RPBE-D3//r2SCAN+rVV10 predicts that tBuCOOH adsorbed on amorphous HfO2 with 6.7 OH per nm² (coverage 0.84 per nm², intact) (remark: not checked against measurements; one small patch, and a learned potential made the glass; at best metastable, as a reacted form is lower in r2SCAN+rVV10) has an adsorption energy, negative when adsorption is favourable of -1.27 eV.

ωB97M-V//r2SCAN+rVV10 predicts that atomic O on bare alpha-Al2O3(1-102) (at an adsorbate coverage of 0.82 per square nanometre) (remark: not checked against measurements) has an adsorption energy, negative when adsorption is favourable of -1.69 eV and an adsorption energy per half O2 molecule consumed, free O2 as reference of 0.98 eV.

HSE06-D3//r2SCAN+rVV10 predicts that ZrCp(NMe2)3 adsorbed on α-cristobalite SiO2(101) with 2.4 OSiMe3 and 2.4 OH per nm² (coverage 0.61 per nm², intact) (remark: not checked against measurements; distant slab atoms move, so it may depend on the cell's size; one of several forms of this termination) has an adsorption energy, negative when adsorption is favourable of -0.82 eV.

ωB97M-V//r2SCAN+rVV10 gives Si(100)-(2×1) with one OH and one H on each dimer (OH all on the same side of the row) and adsorbed HfF4 (coverage 0.85 × 10¹⁴ cm⁻², molecular state) (remark: not checked against measurements) an adsorption energy, negative when adsorption is favourable of -1.65 eV.